Computed values

* additional Br atom in a-TaN, in one cell, at the most stable site, with nearby atoms Ta 2.63, Ta 2.70, Ta 2.70, N 2.72, N 2.76, N 2.95, N 2.99, Ta 3.12 Å away, without zero-point energy: RPBE on rescaled r2SCAN geometries (remark: not checked against measurements; a site's energy may be too low, if the glass itself settled; a most stable site has a host atom moved to another place, and a lower one may have been missed; a learned potential made the glass) solution energy at the most stable site (per atom, from Br2 gas) 0.07 eV